First-principles data

1. HgSnS (Cmcm, no. 63): r²SCAN with spin–orbit coupling (remark: The undoped crystal's own electrons and holes change the coefficient by 10 μV/K or more up to 10²⁰ per cm³ at 300 K, up to 10²⁰ at 600 K and up to 10²⁰ at 900 K, and the second set's often at heavier doping and lower temperature too. Those values, of which some even have their sign reversed, hang on the overlap, and on giving electrons and holes the same relaxation time. r2SCAN can close a real gap. HSE06 gives these bands no gap) undoped Seebeck coefficient (c, 300 K) 5 μV/K, undoped Seebeck coefficient (c, 600 K) 20 μV/K, undoped Seebeck coefficient (c, 900 K) 36 μV/K
2. hP12-WB2 (P63/mmc), at 600 K: DFT-r2SCAN median free path (heat carriers) 76 nm, median speed (heat carriers) 3.3 km/s, median lifetime (heat carriers) 23 ps
3. W3MoS8 (P-6m2, no. 187): r²SCAN+rVV10 and r²SCAN elastic constant (C11) 250 GPa, elastic constant (C12) 59.9 GPa, elastic constant (C13) 10.1 GPa, elastic constant (C33) 49.0 GPa, elastic constant (C44) 15.8 GPa
4. Tb(OH)2Cl (P21/m): DFT-r2SCAN electronic permittivity 3.32, ionic permittivity 6.53, refractive index 1.82, birefringence 0.062, reflectance below the gap 0.085, electronic polarisability 7.44 Å³ per formula unit